With PET-OMat-S (machine-learned potential), we obtain for Au3Cr3Pt2 [#65] (remark: not the ground state) a formation energy of 0.0 eV per atom.
With DFT (r2SCAN), we obtain for SbSc2Te [#194] a formation energy of -1.3 eV per atom.
With SG4, we obtain for AgCu3Au4Sn4 [C2/m] (remark: doubtful: it includes the strain energy of another functional's geometry) a formation energy of -0.1 eV per atom.
With DFT (r2SCAN), we obtain for Al6CuNi3Pt6 [#107] a formation energy of -0.6 eV per atom.
Calculations on As2In5NP2 [#8] with SevenNet-l3i5 (machine-learned potential) yield a formation energy of -0.1 eV per atom.
Calculations on CaFe2Si2 [#139] with DFT (PBEsol) yield a formation energy of -0.5 eV per atom.
Calculations on CoCu3Rh2Si6Zr3 [#22] with MACE-MPA-0 (machine-learned potential) yield a formation energy of -0.7 eV per atom.
Calculations on GeS4Sc5Se [#12] with PET-OMAD-S (machine-learned potential) yield a formation energy of -1.8 eV per atom.
With DFT (r2SCAN), we obtain for Ni4Rh5 [#139] (remark: doubtful) a formation energy of 0.0 eV per atom.
Calculations on AuRu2Sc3 [#123] with MACE-MPA-0 (machine-learned potential) yield a formation energy of -0.7 eV per atom.
With DFT (r2SCAN), we obtain for CaMg5Zn2 [#71] a formation energy of -0.1 eV per atom.
Calculations on CdCr2H4K2O10 [#2] with hybrid DFT (HSE06) yield a formation energy of -1.5 eV per atom.
Calculations on Hf3Se2 [#139] with PET-OMat-S (machine-learned potential) (remark: doubtful: it includes the strain energy of another functional's geometry) yield a formation energy of -0.9 eV per atom.
When Mg2SiO4 (forsterite, Pnma) is measured, the formation enthalpy is -2175.7 kJ/mol, or -3.2214 eV/atom (298 K). With SCAN+rVV10, we obtain for magnesium orthosilicate [#70] (remark: doubtful: it includes the strain energy of another functional's geometry) a formation energy of -3.1 eV per atom.
With PET-MAD-S 1.6 (machine-learned potential), we obtain for PdSi3P2 [P1] a formation energy of -0.3 eV per atom.
With hybrid DFT (HSE06), we obtain for Be2MgN2 [#164] a formation energy of -1.1 eV per atom.
With vdW-DF-cx, we obtain for BGeNaO4 [#82] (remark: doubtful: it includes the strain energy of another functional's geometry) a formation energy of -2.1 eV per atom.
With OFR2, we obtain for BrCuO2 [#166] (remark: doubtful: it includes the strain energy of another functional's geometry) a formation energy of -0.3 eV per atom.
Calculations on AgPbPr [#186] with MS1 (remark: not the ground state) yield a formation energy of -0.7 eV per atom.
With hybrid DFT (HSE06), we obtain for CrCs2F6Rb [#225] a formation energy of -3.0 eV per atom.
Calculations on ilmenite-type calcium stannate with r2SCAN+rVV10 yield a formation energy of -2.6 eV per atom.
With rSCAN, we obtain for Ca3MgO12Ti4 [#6] (remark: doubtful: it includes the strain energy of another functional's geometry) a formation energy of -3.4 eV per atom.
Calculations on Co3Si7 [#229] with MACE-MPA-0 (machine-learned potential) yield a formation energy of -0.4 eV per atom.
With PET-MAD-S 1.6+D3(BJ) (machine-learned potential), we obtain for Ag2MgSSiTe3 [#8] a formation energy of -0.4 eV per atom.
Calculations on As2Bi6SbSn3 [#12] with DFT (r2SCAN) yield a formation energy of 0.1 eV per atom.
With r2SCAN+D3(BJ), we obtain for ordered TaSe0.75S1.25 [#8] (remark: doubtful: it includes the strain energy of another functional's geometry) a formation energy of -1.1 eV per atom.
Calculations on CaCu2Ge [#194] with r2SCAN+SOC (remark: doubtful: it includes the strain energy of another functional's geometry) yield a formation energy of -0.3 eV per atom.
With r2SCAN+SOC, we obtain for Sc4HfRu [P4/mmm] (remark: doubtful: it includes the strain energy of another functional's geometry) a formation energy of -0.2 eV per atom.
Calculations on a two-dimensional (2D) nanosheet of BiSbTe3 [#31] (1 layer) with TM (remark: doubtful: it includes the strain energy of another functional's geometry) yield a formation energy of -0.1 eV per atom.
With MS-PBEl, we obtain for H-phase AlNTi2 (remark: doubtful: it includes the strain energy of another functional's geometry) a formation energy of -1.2 eV per atom.
Calculations on CoRu3 [#194] with SevenNet-l3i5 (machine-learned potential) yield a formation energy of 0.1 eV per atom.
With vdW-DF3-opt1, we obtain for S3Sb6Se2Te4 [#8] (remark: doubtful: it includes the strain energy of another functional's geometry) a formation energy of -0.2 eV per atom.